[DFT (r2SCAN)] BiScO4 in P2/c: electronic permittivity by r2SCAN = 5.42
[DFT (r2SCAN)] BeCdGe₂P₄ in I4̄: electronic permittivity by r2SCAN = 10.39
[DFT (r2SCAN)] CdIn2GeN4 in I-42m: electronic permittivity by r2SCAN = 7.60
[DFT (r2SCAN)] Ag₂BeGeSe₄ in I4̄: electronic permittivity by r2SCAN = 8.06
[DFT (r2SCAN)] Sr₃Ga₃Ge₂NbO₁₄ in P321: electronic permittivity by r2SCAN = 3.45
[DFT (r2SCAN)] HfSe₃ in P2₁/m: electronic permittivity by r2SCAN = 9.27
[DFT (r2SCAN)] cubic In₂Ge₂O₇: electronic permittivity by r2SCAN = 4.29
[DFT (r2SCAN)] Ag2InGaS4 in I-4: electronic permittivity by r2SCAN = 6.39
[DFT (r2SCAN)] Ba₂Sb₂O₇ in Imma: electronic permittivity by r2SCAN = 3.97
[DFT (r2SCAN)] Ag₂HgGeS₄ in Pc: electronic permittivity by r2SCAN = 7.35
[DFT (r2SCAN)] CdInBr₃ in Pnma: electronic permittivity by r2SCAN = 4.65
[DFT (r2SCAN)] weberite-type Na₂Te₂O₇: electronic permittivity by r2SCAN = 3.51